Calculated properties

aqueous reaction of water with the AlN model cluster Al(OH)F(H2O)-NHAl(OH)2(H2O) that breaks the Al–N bond, hydrolytic cleavage in neat water with 3 additional explicit waters; PBE0-D3(BJ)/SMD//B3LYP-D4 (remark: this method missed its lab check; includes the metal's uptake of water; the metal may hold too few waters; forms with a further bridge, which can be much lower, were left out); free energy of the pre-reaction complex with respect to the isolated reactants at 25 °C: -14.0 kJ/mol; relative Gibbs free energy of the Al–N cleavage TS at 25 °C (separated reactants = 0): 34.3 kJ/mol; ΔG of the product complex vs. separated reactants (25 °C): -63.4 kJ/mol
the aqueous cleavage of the Si-F bond of Si(OH)3-F by water, 2 further explicit waters, in pure water, associative path; PBE0-D3(BJ)/SMD//B3LYP-D4 (remark: this method missed its lab check); free energy of the pre-reaction complex with respect to the isolated reactants at 25 °C: 4.0 kJ/mol; relative Gibbs energy of TS1 (Si-O formation, 25 °C, separated reactants taken as zero): 38.8 kJ/mol; Gibbs free energy of the first intermediate (adduct) relative to the separated reactants at 25 °C: 36.2 kJ/mol; second-intermediate free energy referenced to the free reactants (adduct, 25 °C): 59.9 kJ/mol; Gibbs free energy of the third transition state (Si–F cleavage with 2 H transfers) relative to the separated reactants at 25 °C: 74.9 kJ/mol; ΔG of the product complex vs. separated reactants (25 °C): 29.1 kJ/mol
H3O⁺-mediated hydrolytic cleavage of the Si–Si bond in the silicon model cluster SiH(SiH3)F-SiH3 in aqueous acid, 3 additional explicit water molecules, 1 M etchant, associative mechanism; LC-ωPBE-D3(BJ)/SMD//B3LYP-D4 (remark: this method missed its lab check; probably too high, as the hydronium must stay beside the bond); free energy of the pre-reaction complex with respect to the isolated reactants at 25 °C: 38.7 kJ/mol; G(adduct intermediate) − G(separated reactants) at 25 °C: 59.9 kJ/mol; ΔG(TS2) vs. separated reactants (Si–Si cleavage, 2 H transfers, 25 °C): 167.7 kJ/mol; ΔG of the product complex vs. separated reactants (25 °C): -46.0 kJ/mol
the aqueous cleavage of the Ge-Ge bond of GeH3-GeH3 (a cluster model of germanium) by HF2⁻ with NH4⁺, 3 further explicit waters, etchant at 1 mol/L, its parts already together, direct path with no adduct; LC-ωPBE-D3(BJ)/SMD//B3LYP-D4 (remark: this method missed its lab check); free energy of the pre-reaction complex with respect to the isolated reactants at 25 °C: 30.4 kJ/mol; ΔGTS (relative to separated reactants, Ge-F formation, Ge-Ge cleavage, H transfer, T = 25 °C): 157.8 kJ/mol; ΔG of the product complex vs. separated reactants (25 °C): 31.6 kJ/mol
the aqueous cleavage of the Si-H bond of Si(CH3)3-H (a cluster model of hydrogen-rich SiC or SiCO) by water, 3 further explicit waters, in pure water, direct path with no adduct; DLPNO-CCSD(T)/CBS//B3LYP-D4 plus ωB97M-V/SMD solvation (remark: this method missed its lab check); free energy of the pre-reaction complex with respect to the isolated reactants at 25 °C: 22.6 kJ/mol; free energy of TS1 (forming Si-O, breaking Si-H) relative to isolated reactants at 25 °C: 171.9 kJ/mol; free energy at 25 °C of the bond-cleaved intermediate with a new group on the centre, relative to the isolated reactants: 167.7 kJ/mol; G_rel of the 2nd TS (H transfer, 25 °C, reference: reactants at infinite separation): 186.5 kJ/mol; ΔG of the product complex vs. separated reactants (25 °C): -57.6 kJ/mol
aqueous H3PO4 etching step breaking the Ti-N bond of Ti(NH2)3-NHTi(NH2)3 (cluster model of nitrogen-rich titanium nitride), pathway with the entering group first bound to the metal, at 1 M etchant with 3 more explicit waters; ωB97M-V/SMD//B3LYP-D4 (remark: this method missed its lab check; includes the metal's uptake of water; the metal may hold too few waters; forms with a further bridge, which can be much lower, were left out); free energy of the pre-reaction complex with respect to the isolated reactants at 25 °C: -454.9 kJ/mol; relative Gibbs energy of TS1 (Ti-O formation, 25 °C, separated reactants taken as zero): -447.8 kJ/mol; relative Gibbs energy ΔG of the intermediate (bond uncleaved, incoming non-water group bound to the metal, 25 °C, separated reactants as zero): -516.8 kJ/mol; ΔG(TS2) relative to separated reactants at 25 °C, Ti–O forms and Ti–N breaks: -460.2 kJ/mol
SiO2 etching in water (cluster Si(OH)F2-OSi(OH)3, Si-O bond broken by 2 HF), associative route in 1 M pre-associated etchant with 3 extra explicit solvent waters; PBE0-D3(BJ)/SMD//B3LYP-D4 (remark: this method missed its lab check); free energy of the pre-reaction complex with respect to the isolated reactants at 25 °C: 6.6 kJ/mol; relative Gibbs energy of TS1 (Si-F formation, 25 °C, separated reactants taken as zero): 34.3 kJ/mol; Gibbs free energy of the first intermediate (adduct) relative to the separated reactants at 25 °C: 7.1 kJ/mol; Gibbs free energy of TS2 (3 H transfers) relative to the separated reactants at 25 °C: 16.0 kJ/mol; second-intermediate free energy referenced to the free reactants (adduct, 25 °C): 11.1 kJ/mol; TS3 free energy relative to the reactants at infinite separation (Si-F bond-forming step with H transfer, T = 25 °C): 35.0 kJ/mol
oxidation of the Ge–H bond in the SiGe cluster model GeH(SiH3)2–H by ClO⁻ in water, 3 additional explicit water molecules, 1 M etchant, single-step oxidation; ωB97M-V/C-PCM//B3LYP-D4 (remark: this method missed its lab check); free energy of the pre-reaction complex with respect to the isolated reactants at 25 °C: 40.6 kJ/mol; Gibbs energy of the transition state relative to the separated reactants (Ge-O forms, H-O forms, Ge-H breaks and O-Cl breaks, 25 °C): 131.7 kJ/mol; ΔG of the product complex vs. separated reactants (25 °C): -310.2 kJ/mol
reaction of the HF2⁻ anion with SiH2(GeH3)–GeH3 (model compound for SiGe) that cleaves the Si–Ge linkage in water, 6 additional explicit water molecules, 1 M etchant, associative mechanism; LC-ωPBE-D3(BJ)/SMD//B3LYP-D4 (remark: this method missed its lab check); free energy of the pre-reaction complex with respect to the isolated reactants at 25 °C: 24.9 kJ/mol; relative Gibbs energy of TS1 (Si-F formation, 25 °C, separated reactants taken as zero): 64.1 kJ/mol; Gibbs free energy of the first intermediate (adduct) relative to the separated reactants at 25 °C: 65.2 kJ/mol; second-intermediate free energy referenced to the free reactants (bond broken, entering group bonded to the centre, 25 °C): 99.6 kJ/mol; free-energy change for forming the third intermediate (cleaved bond, new group at the reaction centre) from the separated reactants at 25 °C: 101.6 kJ/mol; ΔG of the product complex vs. separated reactants (25 °C): -35.4 kJ/mol
Si–Si bond oxidation by H2O2 in the presence of NH3 in water (SiF3-SiH3 cluster model of Si), extra explicit H2O: 3, etchant: 1 M and preassociated, oxidation: multistep; r2SCAN-D4/SMD//B3LYP-D4 (remark: this method missed its lab check); free energy of the pre-reaction complex with respect to the isolated reactants at 25 °C: 25.1 kJ/mol; relative Gibbs energy of TS1 (Si-O formation, 25 °C, separated reactants taken as zero): 29.5 kJ/mol; Gibbs free energy of the first intermediate (adduct) relative to the separated reactants at 25 °C: 19.2 kJ/mol; second-intermediate free energy referenced to the free reactants (adduct, 25 °C): -25.6 kJ/mol; relative free energy of the third TS with respect to the separated reactants, Si-O forms, Si-Si breaks, O-O breaks and H transfers, 25 °C: -30.3 kJ/mol; ΔG of the product complex vs. separated reactants (25 °C): -567.6 kJ/mol
aqueous-phase hydrolytic cleavage of the Si–H bond of SiH3-H with H3O⁺ as the acid, with 3 extra water molecules treated explicitly, 1 mol L⁻¹ etchant, direct pathway involving no adduct; PBE0-D3(BJ)/SMD//B3LYP-D4 (remark: this method missed its lab check; probably too high, as the hydronium must stay beside the bond); free energy of the pre-reaction complex with respect to the isolated reactants at 25 °C: 27.6 kJ/mol; Gibbs energy of the activated complex minus that of the isolated reactants at 25 °C (Si–O formation and Si–H rupture with 3-fold hydrogen transfer): 124.2 kJ/mol; ΔG of the product complex vs. separated reactants (25 °C): -10.4 kJ/mol
aqueous cleavage of the Al-N bond of Al(NH2)2(NH3)-NHAl(NH2)2(NH3) (a cluster model of AlN) by H2O2 (keeping its O-O bond), pathway with the entering group first bound to the metal, at 1 M etchant with 3 more explicit waters; LC-ωPBE-D3(BJ)/SMD//B3LYP-D4 (remark: this method missed its lab check; includes the metal's uptake of water; the metal may hold too few waters; forms with a further bridge, which can be much lower, were left out); free energy of the pre-reaction complex with respect to the isolated reactants at 25 °C: -227.1 kJ/mol; relative Gibbs energy of TS1 (Al-O formation, 25 °C, separated reactants taken as zero): -189.0 kJ/mol; relative Gibbs energy ΔG of the intermediate (bond uncleaved, incoming non-water group bound to the metal, 25 °C, separated reactants as zero): -238.1 kJ/mol; Gibbs energy at 25 °C of the second transition state, where the aluminum–nitrogen bond breaks, referenced to infinitely separated reactants: -191.0 kJ/mol; ΔG of the product complex vs. separated reactants (25 °C): -236.7 kJ/mol
Si–N scission by HF(aq) at SiF2-NH in cyclo-SiF2NH(SiH2NH) (Si3N4 cluster model), 3 additional explicit water molecules, 1 M etchant, associative mechanism; LC-ωPBE-D3(BJ)/SMD//B3LYP-D4 (remark: this method missed its lab check); free energy of the pre-reaction complex with respect to the isolated reactants at 25 °C: 30.1 kJ/mol; ΔG‡(TS1) vs. separated reactants (Si–F formation + H transfer, 25 °C): 34.6 kJ/mol; Gibbs free energy of the first intermediate (adduct) relative to the separated reactants at 25 °C: 18.6 kJ/mol; second-intermediate free energy referenced to the free reactants (adduct, 25 °C): -73.8 kJ/mol; ΔG of the product complex vs. separated reactants (25 °C): -134.5 kJ/mol
the aqueous cleavage of the Si-N bond of Si(OH)2-NH in the ring Si(OH)2NH(SiH2NH) (a cluster model of silicon nitride) by HF with H3O⁺, 3 further explicit waters, etchant at 1 mol/L, its parts already together, associative path; ωB97M-V/SMD//B3LYP-D4 (remark: this method missed its lab check); free energy of the pre-reaction complex with respect to the isolated reactants at 25 °C: -13.3 kJ/mol
SiF3-NHSi(NH2)3 + H3O⁺ acid hydrolysis reaction in water (Si–N cleavage, silicon nitride cluster model), 3 additional explicit water molecules, 1 M etchant, associative mechanism; ωB97M-V/C-PCM//B3LYP-D4 (remark: this method missed its lab check); free energy of the pre-reaction complex with respect to the isolated reactants at 25 °C: -11.1 kJ/mol; relative Gibbs energy of TS1 (Si-O formation, 25 °C, separated reactants taken as zero): -0.7 kJ/mol; Gibbs free energy of the first intermediate (adduct) relative to the separated reactants at 25 °C: -23.7 kJ/mol; second-intermediate free energy referenced to the free reactants (adduct, 25 °C): -44.7 kJ/mol; free energy of the third activated complex (H transfer) relative to the sum of the individual reactant free energies at 25 °C: -5.9 kJ/mol; relative Gibbs energy of intermediate 3 (adduct, 25 °C, separated reactants = 0): -34.9 kJ/mol
Si-O bond breaking by H2O, with assistance from H3PO4, in the water-solvated Si(GeH3)3-OH cluster model of SiGe, 3 additional explicit water molecules, 1 M etchant, associative mechanism; ωB97M-V/SMD//B3LYP-D4 (remark: this method missed its lab check); free energy of the pre-reaction complex with respect to the isolated reactants at 25 °C: 15.4 kJ/mol; Gibbs activation energy ΔG‡ of TS1 measured from the separate reactants (2 H transfers with formation of the Si-O bond, 25 °C): 76.6 kJ/mol; G(adduct intermediate) − G(separated reactants) at 25 °C: 70.8 kJ/mol; Gibbs energy change from the separated reactants to transition state 2 (Si–O bond scission accompanied by 2 hydrogen transfers) at 25 °C: 74.8 kJ/mol; ΔG of the product complex vs. separated reactants (25 °C): 17.1 kJ/mol
Si-O bond breaking by H2O, with assistance from H3PO4, in the water-solvated SiH(GeH3)2-OH cluster model of SiGe, 3 additional explicit water molecules, 1 M etchant, associative mechanism; PBE0-D3(BJ)/SMD//B3LYP-D4 (remark: this method missed its lab check); free energy of the pre-reaction complex with respect to the isolated reactants at 25 °C: 14.1 kJ/mol; Gibbs activation energy ΔG‡ of TS1 measured from the separate reactants (2 H transfers with formation of the Si-O bond, 25 °C): 64.2 kJ/mol; G(adduct intermediate) − G(separated reactants) at 25 °C: 69.2 kJ/mol; ΔG of the product complex vs. separated reactants (25 °C): 16.3 kJ/mol
the aqueous cleavage of the Si-Si bond of SiF3-SiH2OH (a cluster model of silicon) by HF2⁻, 3 further explicit waters, etchant at 1 mol/L, associative path; ωB97M-V/SMD//B3LYP-D4 (remark: this method missed its lab check); free energy of the pre-reaction complex with respect to the isolated reactants at 25 °C: 2.3 kJ/mol; relative Gibbs energy of TS1 (Si-F formation, 25 °C, separated reactants taken as zero): 3.3 kJ/mol; Gibbs free energy of the first intermediate (adduct) relative to the separated reactants at 25 °C: -26.7 kJ/mol; G(TS2) − G(separated reactants) for the Si–F bond-forming and H-transfer step at 25 °C: -5.5 kJ/mol; second-intermediate free energy referenced to the free reactants (adduct, 25 °C): -15.5 kJ/mol; ΔG(TS3) vs. separated reactants, Si–Si bond breaking, T = 25 °C: 21.4 kJ/mol
reaction of the HF2⁻ anion with Ti(OH)3–OTi(OH)3 (model compound for TiO2) that cleaves the Ti–O linkage in water, pathway with the entering group first bound to the metal, at 1 M etchant with 2 more explicit waters; ωB97M-V/C-PCM//B3LYP-D4 (remark: this method missed its lab check; includes the metal's uptake of water; the metal may hold too few waters; forms with a further bridge, which can be much lower, were left out); free energy of the pre-reaction complex with respect to the isolated reactants at 25 °C: -3.9 kJ/mol; ΔG‡(TS1) vs. separated reactants (Ti–F formation + H transfer, 25 °C): 1.1 kJ/mol; G(first intermediate) − G(separated reactants) at 25 °C (intermediate with the bond intact and a new non-water group on the metal): -36.2 kJ/mol; ΔG(separated reactants → transition state 2) for forming the Ti–F bond at 25 °C: -11.1 kJ/mol; relative Gibbs energy ΔG of INT2 (bond uncleaved, incoming non-water group bound to the metal, 25 °C, separated reactants as zero): -58.7 kJ/mol; TS3 free energy vs. free reactants (Ti-O bond rupture, 25 °C): -13.4 kJ/mol
the aqueous cleavage of the Sc-O bond of Sc(OH)F(H2O)-OSc(OH)2(H2O) (a cluster model of Sc2O3) by H2O2 (keeping its O-O bond), 3 further explicit waters, etchant at 1 mol/L, a path on which the metal first binds the new group; r2SCAN-D4/SMD//B3LYP-D4 (remark: this method missed its lab check; includes the metal's uptake of water; the metal may hold too few waters; forms with a further bridge, which can be much lower, were left out); free energy of the pre-reaction complex with respect to the isolated reactants at 25 °C: -80.1 kJ/mol; relative Gibbs energy of TS1 (Sc-O formation, 25 °C, separated reactants taken as zero): -55.6 kJ/mol; G(first intermediate) − G(separated reactants) at 25 °C (intermediate with the bond intact and a new non-water group on the metal): -88.8 kJ/mol; relative Gibbs energy ΔG of INT2 (bond uncleaved, incoming non-water group bound to the metal, 25 °C, separated reactants as zero): -95.2 kJ/mol; TS3 free energy vs. free reactants (Sc-O bond rupture, 25 °C): -63.7 kJ/mol; ΔG of the product complex vs. separated reactants (25 °C): -77.5 kJ/mol
the aqueous cleavage of the Si-O bond of Si(OH)3-OH by water (helped by H2SO4), 3 further explicit waters, etchant at 1 mol/L, its parts already together, associative path; ωB97M-V/C-PCM//B3LYP-D4 (remark: this method missed its lab check); free energy of the pre-reaction complex with respect to the isolated reactants at 25 °C: 11.6 kJ/mol; Gibbs free energy of the first intermediate (adduct) relative to the separated reactants at 25 °C: 46.7 kJ/mol; second-intermediate free energy referenced to the free reactants (adduct, 25 °C): 53.0 kJ/mol; TS3 free energy vs. free reactants (Si-O bond rupture, 25 °C): 56.2 kJ/mol; ΔG of the product complex vs. separated reactants (25 °C): 12.6 kJ/mol
splitting of Si(CH3)(OH)2–OSiH3 (a cluster mimicking low-k organosilica) at the Si–O bond by HF2⁻ under aqueous conditions, 2 additional explicit water molecules, 1 M etchant, associative mechanism; ωB97M-V/SMD//B3LYP-D4 (remark: this method missed its lab check); free energy of the pre-reaction complex with respect to the isolated reactants at 25 °C: 11.7 kJ/mol; relative Gibbs energy of TS1 (Si-F formation, 25 °C, separated reactants taken as zero): 54.7 kJ/mol; G(adduct intermediate) − G(separated reactants) at 25 °C: 43.7 kJ/mol; Gibbs free energy of TS2 (Si–O bond cleavage with H transfer) relative to the separated reactants at 25 °C: 50.2 kJ/mol; ΔG of the product complex vs. separated reactants (25 °C): 8.0 kJ/mol
the aqueous cleavage of the Al-P bond of Al(OH)2(H2O)-PH2 (a cluster model of AlP) by acid hydrolysis with H3O⁺, 3 further explicit waters, etchant at 1 mol/L, hydrolysis; DLPNO-CCSD(T)/CBS//B3LYP-D4 plus ωB97M-V/SMD solvation (remark: this method missed its lab check; includes the metal's uptake of water; the metal may hold too few waters); free energy of the pre-reaction complex with respect to the isolated reactants at 25 °C: -4.5 kJ/mol; free energy of the first TS referenced to the isolated reactants, 2 H transferred, T = 25 °C: 35.9 kJ/mol; Gibbs free energy of the intermediate (bond intact, no new ligand other than water on the metal) relative to the separated reactants at 25 °C: -57.8 kJ/mol; ΔG of the product complex vs. separated reactants (25 °C): -82.5 kJ/mol
attack by two HF(aq) on the SiN_x model cluster Si(NHSiH3)(NH2)2-NHSiH3 with rupture of the Si–N bond, associative route in 1 M pre-associated etchant with 3 extra explicit solvent waters; r2SCAN-D4/SMD//B3LYP-D4 (remark: this method missed its lab check); free energy of the pre-reaction complex with respect to the isolated reactants at 25 °C: -15.6 kJ/mol; ΔG‡(TS1) vs. separated reactants (Si–F formation + H transfer, 25 °C): 3.4 kJ/mol; Gibbs free energy of the first intermediate (adduct) relative to the separated reactants at 25 °C: -53.6 kJ/mol; Gibbs free energy of TS2 (2 H transfers) relative to the separated reactants at 25 °C: -58.0 kJ/mol; second-intermediate free energy referenced to the free reactants (adduct, 25 °C): -80.2 kJ/mol; TS3 free energy referenced to the free reactants (Si-F bond making, 25 °C): -47.2 kJ/mol
Si(NHSiH3)2(OH)-NHSiH3 + HO2⁻ (O-O intact) in aqueous solution, Si-N bond cleavage (silicon nitride cluster model), 3 additional explicit water molecules, 1 M etchant, associative mechanism; ωB97M-V/SMD//B3LYP-D4 (remark: this method missed its lab check); free energy of the pre-reaction complex with respect to the isolated reactants at 25 °C: -7.6 kJ/mol; relative Gibbs energy of TS1 (Si-O formation, 25 °C, separated reactants taken as zero): 33.1 kJ/mol; Gibbs free energy of the first intermediate (adduct) relative to the separated reactants at 25 °C: 18.5 kJ/mol; G_rel of the 2nd TS (H transfer, 25 °C, reference: reactants at infinite separation): 46.6 kJ/mol; second-intermediate free energy referenced to the free reactants (adduct, 25 °C): 34.6 kJ/mol; relative Gibbs energy of intermediate 3 (adduct, 25 °C, separated reactants = 0): 33.0 kJ/mol
the aqueous cleavage of the Si-C bond of Si(OH)3-CH2F (a cluster model of a low-k film, as made or after a plasma) by HF2⁻, 3 further explicit waters, etchant at 1 mol/L, associative path; r2SCAN-D4/SMD//B3LYP-D4 (remark: this method missed its lab check); free energy of the pre-reaction complex with respect to the isolated reactants at 25 °C: -0.7 kJ/mol; ΔG‡(TS1) vs. separated reactants (Si–F formation + H transfer, 25 °C): 32.3 kJ/mol; G(adduct intermediate) − G(separated reactants) at 25 °C: 20.3 kJ/mol; ΔG‡(TS2) with respect to the separated reactants for Si–C scission with H transfer at 25 °C: 119.0 kJ/mol; ΔG of the product complex vs. separated reactants (25 °C): -122.2 kJ/mol
reaction of aqueous HCl with Ga(OH)2(H2O)-OZn(OH)(H2O)2 (a model cluster for oxides of In, Ga, Zn or Sn, including IGZO and ITO) that breaks the Ga-O bond, route starting with metal binding of the new group, in 1 M pre-associated etchant with 3 extra explicit solvent waters; ωB97M-V/SMD//B3LYP-D4 (remark: this method missed its lab check; includes the metal's uptake of water; the metal may hold too few waters; forms with a further bridge, which can be much lower, were left out); free energy of the pre-reaction complex with respect to the isolated reactants at 25 °C: -76.0 kJ/mol; relative Gibbs energy of TS1 (Ga-Cl formation, 25 °C, separated reactants taken as zero): -51.0 kJ/mol; relative Gibbs energy ΔG of the intermediate (bond uncleaved, incoming non-water group bound to the metal, 25 °C, separated reactants as zero): -61.5 kJ/mol; ΔG of the product complex vs. separated reactants (25 °C): -42.7 kJ/mol
aqueous cleavage of the B-O bond of B(OH)F-OSi(OH)3 (a cluster model of borosilicate glass) by HO2⁻ (keeping its O-O bond), 3 additional explicit water molecules, 1 M etchant, associative mechanism; ωB97M-V/SMD//B3LYP-D4 (remark: this method missed its lab check); free energy of the pre-reaction complex with respect to the isolated reactants at 25 °C: -23.2 kJ/mol; ΔG‡(TS1) vs. separated reactants (B–O formation + H transfer, 25 °C): -8.1 kJ/mol; G(adduct intermediate) − G(separated reactants) at 25 °C: -72.4 kJ/mol; Gibbs energy at 25 °C of the second transition state, where the boron–oxygen bond breaks, referenced to infinitely separated reactants: 8.5 kJ/mol; ΔG of the product complex vs. separated reactants (25 °C): -59.3 kJ/mol
Si-H bond oxidation by H2O2 in aqueous solution, SiH2(NH2)-H cluster model of hydrogen-rich nitride or polysilazane, stepwise oxidation mechanism, 3 additional explicit waters, etchant concentration 1 mol/L; r2SCAN-D4/SMD//B3LYP-D4 (remark: this method missed its lab check); free energy of the pre-reaction complex with respect to the isolated reactants at 25 °C: 12.2 kJ/mol; G(adduct intermediate) − G(separated reactants) at 25 °C: -28.8 kJ/mol; Gibbs free energy change from the free reactants to the second transition state (H–O bond forms as the Si–H and O–O bonds break) at 25 °C: 17.7 kJ/mol; ΔG of the product complex vs. separated reactants (25 °C): -451.0 kJ/mol
splitting of the W–N bond of WO2(OH)-NHWO2OH (a molecular model of the oxidised surface of tungsten nitride) on reaction with HCl in water, route starting with metal binding of the new group, in 1 M pre-associated etchant with 3 extra explicit solvent waters; LC-ωPBE-D3(BJ)/SMD//B3LYP-D4 (remark: this method missed its lab check; includes the metal's uptake of water; the metal may hold too few waters; forms with a further bridge, which can be much lower, were left out); free energy of the pre-reaction complex with respect to the isolated reactants at 25 °C: -54.0 kJ/mol; relative Gibbs energy of TS1 (W-Cl formation, 25 °C, separated reactants taken as zero): -33.8 kJ/mol; relative Gibbs energy ΔG of the intermediate (bond uncleaved, incoming non-water group bound to the metal, 25 °C, separated reactants as zero): -67.2 kJ/mol; Gibbs energy at 25 °C of the second transition state, where the tungsten–nitrogen bond breaks, referenced to infinitely separated reactants: -35.4 kJ/mol; ΔG of the product complex vs. separated reactants (25 °C): -110.5 kJ/mol
H3PO4-assisted hydrolysis of the Si–N bond of SiF2-NH in the SiF2NH(SiH2NH) ring (a silicon nitride cluster model) in aqueous solution, 3 additional explicit water molecules, 1 M etchant, associative mechanism; ωB97M-V/SMD//B3LYP-D4 (remark: this method missed its lab check); free energy of the pre-reaction complex with respect to the isolated reactants at 25 °C: 24.1 kJ/mol; relative Gibbs energy of TS1 (Si-O formation, 25 °C, separated reactants taken as zero): 29.0 kJ/mol; Gibbs free energy of the first intermediate (adduct) relative to the separated reactants at 25 °C: 20.7 kJ/mol; Gibbs free energy of TS2 (3 H transfers) relative to the separated reactants at 25 °C: 36.6 kJ/mol; second-intermediate free energy referenced to the free reactants (adduct, 25 °C): -63.8 kJ/mol; TS3 free energy referenced to the free reactants (Si-O bond making, 25 °C): -29.4 kJ/mol
aqueous Ge(OH)3-OGe(OH)3 + F⁻ reaction (Ge–O cleavage, GeO2 cluster model), 6 additional explicit water molecules, 1 M etchant, associative mechanism; PBE0-D3(BJ)/SMD//B3LYP-D4 (remark: this method missed its lab check); free energy of the pre-reaction complex with respect to the isolated reactants at 25 °C: -13.6 kJ/mol; relative Gibbs energy of TS1 (Ge-F formation, 25 °C, separated reactants taken as zero): 8.9 kJ/mol; G(adduct intermediate) − G(separated reactants) at 25 °C: -15.7 kJ/mol; Gibbs energy at 25 °C of the second transition state, where the germanium–oxygen bond breaks, referenced to infinitely separated reactants: 31.2 kJ/mol; ΔG of the product complex vs. separated reactants (25 °C): -0.5 kJ/mol